At the DFT (PBEsol) level, La2MnZnAs2S2 (P-4m2) (+0.5% biaxial strain in the (100) plane) shows a magnetization M of 0.0 μB/atom.

At the DFT (PBEsol) level, UNiP2 (P4/nmm) shows a magnetization M of 0.3 μB/atom.

According to MS-PBEl, MnCr2SiSe6 (R3) (+2% biaxial strain in the (0001) plane) has a magnetization M of 1.1 μB/atom.

At the PBEsol+U level, CuMnGaS3 (P1) (spins up-down-up-down) shows a magnetization M of 0.0 μB/atom.

According to DFT (r2SCAN), FePt2Ni3 (Pmmm) (at 4 GPa) (remark: doubtful: two programs disagree under PBEsol) has a magnetization M of 1.0 μB/atom.

At the AM05 level, BaCrS2 (P4/nmm) (spins up-up-down-down) shows a magnetization M of 0.0 μB/atom.

At the rev-vdW-DF2 level, WVSSe2Te (P3m1) shows a magnetization M of 0.1 μB/atom.

At the DFT (PBEsol) level, Ba2MnSe4 (I4/mmm) (remark: not the ground state; doubtful: it relaxed to a cell whose proportions differ from the given one's by over 8%) shows a magnetization M of 0.0 μB/atom.

According to DFT (PBEsol), SrCaRu2O6 (P4/mmm) has a magnetization M of 0.3 μB/atom.

According to PBEsol+U, rutile VO2 (P42/mnm) (+1.5% shear strain between [110] and [001]) has a magnetization M of 0.3 μB/atom.

At the DFT (PBEsol) level, Fe5Ir4 (I4/mmm) (+3.6% shear strain between [110] and [001]) (remark: not the ground state) shows a magnetization M of 0.9 μB/atom.

According to PBEsol+SOC, RhCo3 (P-6m2) (on the lattice of FeCo3) has a magnetization M of 1.3 μB/atom.